monoclinic RhLa2MgO6 (P21/c)
functional: SOGGA
magnetization M: 0.1 μB per atom

orthorhombic Al5P3Sb2 (Imm2)
functional: PET-OMAD-S (machine-learned potential)
E_f: -0.3 eV per atom